Calculated properties

We ran harmonic free energies on rev-vdW-DF2 on surface-bound AlF on the (0001) facet of ruthenium (in-plane cell area 1.02 nm²) (remark: not checked against measurements; rough, and ignores reactions; a lower bound, as no denser layer was counted) and found that its steady coverage at thermodynamic equilibrium under 10 Pa AlF at 200 °C is 15.7 per nm².
We ran harmonic free energies on r2SCAN+rVV10//rev-vdW-DF2 on an adlayer of atomic Zn on Ni(111) (0.85 nm² cell) (remark: not checked against measurements; rough, and ignores reactions; a lower bound, as no denser layer was counted) and found that its equilibrium coverage (200 °C, under 10 Pa of Zn) is 18.9 per nm², its equilibrium coverage (300 °C, under 10 Pa of Zn) is 18.9 per nm² and its equilibrium coverage (400 °C, under 10 Pa of Zn) is 18.9 per nm².
When I adlayer on the Si-terminated NiSi₂(111) surface (in-plane cell area 1.15 nm²) is calculated with harmonic free energies on rev-vdW-DF2 (remark: not checked against measurements; rough, and ignores reactions), the steady coverage at thermodynamic equilibrium under 10 Pa I2 at 400 °C is 6.1 per nm².
When Al-terminated NiAl(100) with an adlayer of PF₃ (in-plane cell area 1.0 nm²) is calculated with harmonic free energies on RPBE//rev-vdW-DF2 (remark: not checked against measurements; rough, and ignores reactions), the steady coverage at thermodynamic equilibrium under 10 Pa PF₃ at 300 °C is 1.0 per nm² and the steady coverage at thermodynamic equilibrium under 10 Pa PF₃ at 400 °C is 0.0 per nm².
We ran harmonic free energies on optB88-vdW//rev-vdW-DF2 on an adlayer of atomic Cl on Co/Si-terminated CoSi2(110) (1.21 nm² cell) (remark: not checked against measurements; rough, and ignores reactions) and found that its steady coverage at thermodynamic equilibrium under 10 Pa Cl₂ at 200 °C is 9.9 per nm², its steady coverage at thermodynamic equilibrium under 10 Pa Cl₂ at 300 °C is 9.9 per nm² and its steady coverage at thermodynamic equilibrium under 10 Pa Cl₂ at 400 °C is 9.9 per nm².
We ran harmonic free energies on optB88-vdW//rev-vdW-DF2 on O adlayer on the Si-terminated Mo₅Si₃(110) surface (in-plane cell area 1.01 nm²) (remark: not checked against measurements; rough, and ignores reactions; a lower bound, as no denser layer was counted) and found that its steady coverage at thermodynamic equilibrium under 10 Pa O₂ at 200 °C is 23.9 per nm², its steady coverage at thermodynamic equilibrium under 10 Pa O₂ at 300 °C is 23.9 per nm² and its steady coverage at thermodynamic equilibrium under 10 Pa O₂ at 400 °C is 23.9 per nm².
We ran harmonic free energies on r2SCAN+rVV10//rev-vdW-DF2 on a layer of adsorbed CO on Si/Ti-terminated C54-phase TiSi₂(131) (lattice parameters a < b < c) (in-plane cell area 1.11 nm²) (remark: not checked against measurements; rough, and ignores reactions) and found that its steady coverage at thermodynamic equilibrium under 10 Pa CO at 200 °C is 7.2 per nm², its steady coverage at thermodynamic equilibrium under 10 Pa CO at 300 °C is 3.6 per nm² and its steady coverage at thermodynamic equilibrium under 10 Pa CO at 400 °C is 0.9 per nm².
We ran harmonic free energies on r2SCAN+rVV10//rev-vdW-DF2 on an adlayer of PF3 on Rh(111) (1.01 nm² cell) (remark: rough, and ignores reactions) and found that its steady coverage at thermodynamic equilibrium under 10 Pa PF₃ at 200 °C is 4.0 per nm², its steady coverage at thermodynamic equilibrium under 10 Pa PF₃ at 300 °C is 4.0 per nm² and its steady coverage at thermodynamic equilibrium under 10 Pa PF₃ at 400 °C is 4.0 per nm².
When an adlayer of NH3 on Ir(111) (1.03 nm² cell) is calculated with harmonic free energies on optB88-vdW//rev-vdW-DF2 (remark: rough, and ignores reactions), the steady coverage at thermodynamic equilibrium under 10 Pa NH₃ at 200 °C is 1.0 per nm², the steady coverage at thermodynamic equilibrium under 10 Pa NH₃ at 300 °C is 0.0 per nm² and the steady coverage at thermodynamic equilibrium under 10 Pa NH₃ at 400 °C is 0.0 per nm².
We ran harmonic free energies on RPBE//rev-vdW-DF2 on layer of Zn adatoms on the (0001) surface of Co (in-plane cell area 0.85 nm²) (remark: not checked against measurements; rough, and ignores reactions) and found that its equilibrium coverage (200 °C, under 10 Pa of Zn) is 14.1 per nm², its equilibrium coverage (300 °C, under 10 Pa of Zn) is 0.0 per nm² and its equilibrium coverage (400 °C, under 10 Pa of Zn) is 0.0 per nm².
We ran harmonic free energies on rev-vdW-DF2 on an adlayer of PF3 on Al-terminated RuAl(100) (1.07 nm² cell) (remark: not checked against measurements; rough, and ignores reactions) and found that its steady coverage at thermodynamic equilibrium under 10 Pa PF₃ at 300 °C is 1.9 per nm² and its steady coverage at thermodynamic equilibrium under 10 Pa PF₃ at 400 °C is 0.9 per nm².
When the Mo/Si-terminated tetragonal MoSi₂(110) surface with an adsorbed CO layer (in-plane cell area 1.25 nm²) is calculated with harmonic free energies on RPBE//rev-vdW-DF2 (remark: not checked against measurements; rough, and ignores reactions), the steady coverage at thermodynamic equilibrium under 10 Pa CO at 200 °C is 5.6 per nm², the steady coverage at thermodynamic equilibrium under 10 Pa CO at 300 °C is 5.6 per nm² and the steady coverage at thermodynamic equilibrium under 10 Pa CO at 400 °C is 5.6 per nm².
When an adlayer of atomic I on Si-terminated ZrSi2(021) (axes c < a < b) (0.92 nm² cell) is calculated with harmonic free energies on RPBE//rev-vdW-DF2 (remark: not checked against measurements; rough, and ignores reactions), the steady coverage at thermodynamic equilibrium under 10 Pa I2 at 200 °C is 4.4 per nm², the steady coverage at thermodynamic equilibrium under 10 Pa I2 at 300 °C is 4.4 per nm² and the steady coverage at thermodynamic equilibrium under 10 Pa I2 at 400 °C is 4.4 per nm².
When layer of Cl adatoms on the (111) surface of Pt (in-plane cell area 1.29 nm²) is calculated with harmonic free energies on optB88-vdW//rev-vdW-DF2 (remark: rough, and ignores reactions), the steady coverage at thermodynamic equilibrium under 10 Pa Cl₂ at 200 °C is 9.3 per nm², the steady coverage at thermodynamic equilibrium under 10 Pa Cl₂ at 300 °C is 7.8 per nm² and the steady coverage at thermodynamic equilibrium under 10 Pa Cl₂ at 400 °C is 7.8 per nm².
We ran harmonic free energies on rev-vdW-DF2 on atomic F overlayer on the Hf-N co-terminated (100) face of HfN (in-plane cell area 1.03 nm²) (remark: not checked against measurements; rough, and ignores reactions; a lower bound, as no denser layer was counted) and found that its steady coverage at thermodynamic equilibrium under 10 Pa F₂ at 200 °C is 19.5 per nm², its steady coverage at thermodynamic equilibrium under 10 Pa F₂ at 300 °C is 19.5 per nm² and its steady coverage at thermodynamic equilibrium under 10 Pa F₂ at 400 °C is 19.5 per nm².
When NH₃-covered Si-terminated MnP-type RhSi(011) (cell setting b < a < c) (in-plane cell area 1.58 nm²) is calculated with harmonic free energies on rev-vdW-DF2 (remark: not checked against measurements; rough, and ignores reactions), the steady coverage at thermodynamic equilibrium under 10 Pa NH₃ at 200 °C is 0.6 per nm², the steady coverage at thermodynamic equilibrium under 10 Pa NH₃ at 300 °C is 0.0 per nm² and the steady coverage at thermodynamic equilibrium under 10 Pa NH₃ at 400 °C is 0.0 per nm².
We ran harmonic free energies on RPBE//rev-vdW-DF2 on atomic Cl overlayer on the Si-Ti co-terminated (0001) face of Ti₅Si₃ (in-plane cell area 1.44 nm²) (remark: not checked against measurements; rough, and ignores reactions; a lower bound, as no denser layer was counted) and found that its steady coverage at thermodynamic equilibrium under 10 Pa Cl₂ at 200 °C is 8.3 per nm², its steady coverage at thermodynamic equilibrium under 10 Pa Cl₂ at 300 °C is 8.3 per nm² and its steady coverage at thermodynamic equilibrium under 10 Pa Cl₂ at 400 °C is 8.3 per nm².
When an adlayer of atomic N on Al-terminated D023-ZrAl3(110) (in-plane cell area 1.47 nm²) is calculated with harmonic free energies on rev-vdW-DF2 (remark: not checked against measurements; rough, and ignores reactions; a lower bound, as no denser layer was counted), the steady coverage at thermodynamic equilibrium under 10 Pa N₂ at 200 °C is 10.2 per nm², the steady coverage at thermodynamic equilibrium under 10 Pa N₂ at 300 °C is 10.2 per nm² and the steady coverage at thermodynamic equilibrium under 10 Pa N₂ at 400 °C is 10.2 per nm².
We ran harmonic free energies on RPBE//rev-vdW-DF2 on a layer of atomically adsorbed Cl on the (010) facet of ScSi terminated by scandium and silicon (indexed with c < a < b) (in-plane cell area 1.16 nm²) (remark: not checked against measurements; rough, and ignores reactions; a lower bound, as no denser layer was counted) and found that its steady coverage at thermodynamic equilibrium under 10 Pa Cl₂ at 200 °C is 10.3 per nm² and its steady coverage at thermodynamic equilibrium under 10 Pa Cl₂ at 300 °C is 7.7 per nm².
When an adlayer of atomic F on Ni/Si-terminated NiSi(010) (axes b < a < c) (1.16 nm² cell) is calculated with harmonic free energies on r2SCAN+rVV10//rev-vdW-DF2 (remark: not checked against measurements; rough, and ignores reactions; a lower bound, as no denser layer was counted), the steady coverage at thermodynamic equilibrium under 10 Pa F₂ at 200 °C is 14.7 per nm², the steady coverage at thermodynamic equilibrium under 10 Pa F₂ at 300 °C is 14.7 per nm² and the steady coverage at thermodynamic equilibrium under 10 Pa F₂ at 400 °C is 14.7 per nm².
When an adlayer of atomic H on Al/Cu-terminated θ-CuAl2(101) (in-plane cell area 1.41 nm²) is calculated with harmonic free energies on optB88-vdW//rev-vdW-DF2 (remark: not checked against measurements; rough, and ignores reactions), the steady coverage at thermodynamic equilibrium under 10 Pa H₂ at 200 °C is 0.0 per nm², the steady coverage at thermodynamic equilibrium under 10 Pa H₂ at 300 °C is 0.0 per nm² and the steady coverage at thermodynamic equilibrium under 10 Pa H₂ at 400 °C is 0.0 per nm².
When an adlayer of NH3 on N/Ti-terminated TiN(100) (1.07 nm² cell) is calculated with harmonic free energies on r2SCAN+rVV10//rev-vdW-DF2 (remark: not checked against measurements; rough, and ignores reactions), the steady coverage at thermodynamic equilibrium under 10 Pa NH₃ at 200 °C is 0.0 per nm², the steady coverage at thermodynamic equilibrium under 10 Pa NH₃ at 300 °C is 0.0 per nm² and the steady coverage at thermodynamic equilibrium under 10 Pa NH₃ at 400 °C is 0.0 per nm².
We ran harmonic free energies on r2SCAN+rVV10//rev-vdW-DF2 on an adlayer of atomic H on Cu(111) (0.9 nm² cell) (remark: rough, and ignores reactions) and found that its steady coverage at thermodynamic equilibrium under 10 Pa H₂ at 200 °C is 0.0 per nm², its steady coverage at thermodynamic equilibrium under 10 Pa H₂ at 300 °C is 0.0 per nm² and its steady coverage at thermodynamic equilibrium under 10 Pa H₂ at 400 °C is 0.0 per nm².
When a layer of atomic iodine adsorbed on silicon-terminated HfSi(210) (cell axes ordered b < c < a) (in-plane cell area 1.07 nm²) is calculated with harmonic free energies on rev-vdW-DF2 (remark: not checked against measurements; rough, and ignores reactions), the steady coverage at thermodynamic equilibrium under 10 Pa I2 at 200 °C is 6.5 per nm², the steady coverage at thermodynamic equilibrium under 10 Pa I2 at 300 °C is 6.5 per nm² and the steady coverage at thermodynamic equilibrium under 10 Pa I2 at 400 °C is 6.5 per nm².